Calculated properties

At the SevenNet-l3i5 (machine-learned potential) level, chromium disulfide [I-42d] (remark: doubtful: it includes the strain energy of another functional's geometry) shows an energy relative to the octahedral (1T) structure of 181.8 meV/atom.
At the LDA level, 2H-tantalum(IV) telluride (remark: doubtful: it includes the strain energy of another functional's geometry) shows an energy relative to the octahedral (1T) structure of -9.39 meV/atom.